Simulation summary

At the TASK level, N substituting for O in KRhO2 (R-3m) (25% N) shows a net spin magnetic moment per cell of 1 μ_B and a maximum atom-resolved spin moment of 0.465 μ_B.

According to DFT (r2SCAN), RbNaO (P4/nmm) has an average volume per atom of 17.8 Å3/atom.